With DFT (r2SCAN), we obtain for MoF3 (P-62c) a total magnetic moment per atom of 0.0 μB per atom.